Computed values

[v2-sregTM] SnZr3 (space group No. 221): density of states within about 0.2 eV of the Fermi level = 1.214 states/eV per atom, mean Fermi velocity = 2.930 10⁵ m/s
[LDA] AlAgYLa(110) slab (space group No. 99), 7.6 Å film: density of states within about 0.2 eV of the Fermi level = 1.075 states/eV per atom
[HSE06] Pd2YSi2 (space group No. 139): density of states within about 0.2 eV of the Fermi level = 0.384 states/eV per atom
[PBEsol] SrAuCuGe2 (space group I-4m2), (100) surface, 8.7 Å film (remark: doubtful): density of states within about 0.2 eV of the Fermi level = 0.416 states/eV per atom
[HSE06] AgIrLa2(11-20) slab (space group No. 166), 8.4 Å film: density of states within about 0.2 eV of the Fermi level = 0.399 states/eV per atom
[HISS] NbFr2Br6(110) slab (space group No. 225), 3.8 Å film: density of states within about 0.2 eV of the Fermi level = 0.607 states/eV per atom
[PBEsol] MgZn2-type Na2K(10-10) slab, 19.0 Å film: density of states within about 0.2 eV of the Fermi level = 0.539 states/eV per atom
[HSE06] Mg4AgGa5 (space group P4/mmm), (101) surface, 11.9 Å film: density of states within about 0.2 eV of the Fermi level = 0.263 states/eV per atom
[r²SCAN] NiCr4 (space group No. 69): density of states within about 0.2 eV of the Fermi level = 0.814 states/eV per atom
[LDA] Zn4Ni2Y (space group No. 139): density of states within about 0.2 eV of the Fermi level = 0.494 states/eV per atom
[PBEsol] RuV, (110)-oriented film, about 13 Å thick: density of states within about 0.2 eV of the Fermi level = 1.326 states/eV per atom
[PBEsol] MgSrGe3(001) slab (space group No. 63), 8.1 Å film: density of states within about 0.2 eV of the Fermi level = 0.322 states/eV per atom
[BEEF-vdW] Ag5La4Ca (space group No. 123): density of states within about 0.2 eV of the Fermi level = 1.060 states/eV per atom
[SOGGA] CuSrBaGe, (11-20)-oriented film, about 9 Å thick (on the ordered crystal's own axes), with Li for the outermost Ba: density of states within about 0.2 eV of the Fermi level = 0.579 states/eV per atom, spin polarisation near the Fermi level = 4.31 %, largest spin moment on one atom = 0.009 μB
[optB88-vdW] PdIrSi2(010) slab (space group No. 26), 18.2 Å film: density of states within about 0.2 eV of the Fermi level = 0.225 states/eV per atom
[HSE06] InMg2N(11-20) slab (space group No. 166), 6.4 Å film: density of states within about 0.2 eV of the Fermi level = 0.154 states/eV per atom
[HSE06] SnNi3(100) slab (space group No. 139), 5.6 Å film: density of states within about 0.2 eV of the Fermi level = 0.477 states/eV per atom
[LDA] SrAgAl2Si (space group Imm2), (010) surface, 10.9 Å film: density of states within about 0.2 eV of the Fermi level = 0.375 states/eV per atom
[PBEsol] VPt4Pd2 (space group C2/m), (110) surface, 10.5 Å film: density of states within about 0.2 eV of the Fermi level = 0.923 states/eV per atom
[SCAN+rVV10] Sc2PAs (space group No. 166): density of states within about 0.2 eV of the Fermi level = 0.112 states/eV per atom
[HSE06] Ta3Ge2 (space group No. 127): density of states within about 0.2 eV of the Fermi level = 0.426 states/eV per atom
[LDA] NiTiGeSi(100) slab (space group No. 31), 7.7 Å film: density of states within about 0.2 eV of the Fermi level = 0.529 states/eV per atom
[HSE06] ZrRhGa (space group P-62m): density of states within about 0.2 eV of the Fermi level = 0.479 states/eV per atom
[HSE06] WCrCN(11-20) slab (space group No. 156), 7.0 Å film: density of states within about 0.2 eV of the Fermi level = 0.197 states/eV per atom
[r²SCAN] FeB-type ZrGe(001) slab, 10.7 Å film: density of states within about 0.2 eV of the Fermi level = 0.451 states/eV per atom
[AM05] Ni4Pd3Pt (space group No. 139): density of states within about 0.2 eV of the Fermi level = 1.665 states/eV per atom, spin polarisation near the Fermi level = -71.12 %, largest spin moment on one atom = 0.770 μB
[HSE06] CaPd4In2 (space group P42/mnm), (100) surface, 7.8 Å film (remark: doubtful): density of states within about 0.2 eV of the Fermi level = 0.398 states/eV per atom
[r²SCAN] BaPt2Al2 (space group I4/mmm), (101) surface, 8.0 Å film (remark: doubtful): density of states within about 0.2 eV of the Fermi level = 0.635 states/eV per atom
[PBEsol] Ga3AuLa3Ge2 (space group No. 189): density of states within about 0.2 eV of the Fermi level = 0.464 states/eV per atom, shear modulus (Hill average) = 25.61 GPa, Young's modulus (Hill average) = 68.88 GPa, elastic constant C11 = 87.58 GPa, elastic constant C12 = 70.92 GPa, elastic constant C13 = 52.66 GPa
[PBEsol] GaAgBaGe2 (space group No. 119): density of states within about 0.2 eV of the Fermi level = 0.293 states/eV per atom
[PBEsol] PdRhBaSb2, (100)-oriented film, about 9 Å thick (on the ordered crystal's own axes), with Co for the outermost Rh: density of states within about 0.2 eV of the Fermi level = 0.752 states/eV per atom, spin polarisation near the Fermi level = -20.51 %, largest spin moment on one atom = 0.847 μB
[HISS] AlAg3(11-20) slab (space group No. 187), 7.2 Å film: density of states within about 0.2 eV of the Fermi level = 0.223 states/eV per atom